Computed values

crystal, symmetry, system, functional, surface energy [J/m²]
WN (tungsten nitride), "P63mc, hexagonal", "(10-10) slab, thickness t = 5.0 Å", DFT (PBEsol), 1.4